r²SCAN gives FeSi3 (space group Cmce) a mean atomic volume of 13.1 Å3/atom. r2SCAN+rVV10 predicts that Bi2IrO7 (space group C2/m) has a mean atomic volume of 13.5 Å3/atom. r2SCAN+U predicts that Al4 Cu1 La1 O24 Os4 Sr6 (space group P1, No. 1) has a stabilisation energy of the lowest-energy order found (collinear or non-collinear) with respect to the candidate's own magnetic order of 0.0 meV per magnetic atom, a frozen-geometry noncollinear (NCL) energy gain of 0.0 meV per magnetic atom, a noncollinear stabilization energy relative to the most stable collinear configuration of 0.0 meV per magnetic atom, an energy lowering from the most stable planar or collinear to a non-coplanar spin structure of 0.0 meV per magnetic atom, an energy of the FM state above the lowest magnetic order (collinear or noncollinear) of 80 meV per magnetic atom and a net magnetization μ₀M with unconstrained spin directions of 0.00 T. r²SCAN predicts that CaB2TeO6 (space group P21/c) has a computed minimum vertical gap between the valence and conduction bands of 4.26 eV.